DFT results

1. tetragonal GaO4P (I-4, tetragonal), (100) surface plane, 9.9 Å slab: GGA-PBEsol electron affinity 5.3 eV
2. monoclinic AgCuI2 (P21/m, monoclinic), sheet, 1 ML: revPBE+D3 electron affinity 2.8 eV
3. rock-salt BaS (Fm-3m), (110) surface, 8.9 Å film: WC electron affinity 1.8 eV [observed: BaS (cubic, Fm-3m): electron affinity 0.84 eV (800 K)]
4. GeSiO4 (P21), (001) surface, 14.1 Å film: PBE+D3(BJ) electron affinity 5.2 eV
5. Br2Pb, sheet: GGA-PBEsol electron affinity 4.4 eV
6. tetragonal CsRbSe (P4/nmm, tetragonal), (100) surface plane, 11.5 Å slab: GGA-PBEsol electron affinity 1.6 eV
7. BeSiP2 (R3m), (11-20) surface, 7.2 Å film: GGA-PBEsol electron affinity 5.0 eV
8. rhombohedral Mg4Se3Te (R3m, rhombohedral), (11-20) surface plane, 6.5 Å slab: GGA-PBE electron affinity 3.4 eV
9. In5GaN6 (P31m), (10-10) surface, 10.4 Å film: r²SCAN electron affinity 4.7 eV
10. hexagonal CdTe (P63mc, hexagonal), (10-10) surface plane, 7.9 Å slab: DFT-LDA electron affinity 4.1 eV [observed: CdTe (F-43m): electron affinity 4.28 eV (p-type)]
11. trigonal CdSe2Zn (P3m1, trigonal), (11-20) surface plane, 6.3 Å slab: GGA-PBE electron affinity 4.0 eV
12. orthorhombic O4SiTi (Cmmm, orthorhombic), (100) surface plane, 12.5 Å slab: GGA-PBE electron affinity 6.3 eV
13. orthorhombic Ge3Si2Sn (Imm2, orthorhombic), (010) surface plane, d_slab = 18.2 Å, hydrogen termination: PBE0@PBE electron affinity 3.0 eV
14. InSb, (110) film, ca. 9 Å thick, outermost antimony exchanged for phosphorus: GGA-PBEsol electron affinity 4.5 eV
15. monoclinic O3SSr (P21/m, monoclinic), (010) surface plane, 13.1 Å slab: r²SCAN electron affinity 1.5 eV
16. tetragonal Al2GaInN4 (I-4, tetragonal), (100) surface plane, 11.5 Å slab: GGA-PBE electron affinity 4.4 eV
17. Mo2S3Se, P substituting for S (site 2 of 3) in a sheet, 8.33% P: HSE (remark: doubtful) electron affinity 5.3 eV
18. rhombohedral ClFHNa (R3m, rhombohedral), (11-20) surface plane, 10.2 Å slab: PW91 electron affinity 2.2 eV
19. rhombohedral Hg2SeTe (R3m, rhombohedral), (11-20) surface plane, 9.1 Å slab: r²SCAN electron affinity 4.4 eV
20. rhombohedral GeSSb2Te3 (R3m, rhombohedral), sheet, 1 ML: rev-vdW-DF2 (remark: doubtful) electron affinity 5.2 eV
21. o-HfO2 (Pca21, orthorhombic), (100) surface plane, 10.4 Å slab: HSE06@PBE electron affinity 2.4 eV [observed: HfO2 (phase not stated): electron affinity 2.5 eV]
22. zincblende GeSn, (110) surface plane, d_slab = 11.0 Å, hydrogen termination: DFT-LDA electron affinity 4.4 eV
23. Sb2SeTe2 (R3m), sheet, 3 layers: PBE+D3(BJ) (remark: doubtful) electron affinity 5.1 eV
24. α-ClCs (Pm-3m, cubic), (110) surface plane, 8.6 Å slab: HSE06@PBE electron affinity 0.8 eV